- rhombohedral GaAl<sub>2</sub>B<sub>2</sub>As<sub>5</sub> in R3m, #160: r²SCAN directionally averaged hole effective mass (harmonic mean) 0.225 m0
- Ti2WIn in P4/mmm: GGA-PBEsol elastic tensor component C<sub>13</sub> 106.8 GPa, elastic tensor component C<sub>33</sub> 182.7 GPa, elastic tensor component C<sub>44</sub> 81.47 GPa, isotropically averaged Drude plasma energy 3.790 eV, ω<sub>p</sub> (basal plane) 3.969 eV, c-axis unscreened plasma energy 3.405 eV
- orthorhombic TiW<sub>3</sub> in Immm, #71: GGA-PBEsol lowest optical phonon frequency at Γ (imaginary shown as negative) 144.5 cm⁻¹
- tetragonal TaMnRu<sub>2</sub> in P4/mmm, #123: GGA-PBEsol mean density of states in a window of roughly ±0.4 eV centred on E<sub>F</sub> 0.599 states/eV per atom, spin polarisation in the vicinity of the Fermi level 36.01 %, maximum atom-resolved spin moment 3.315 μB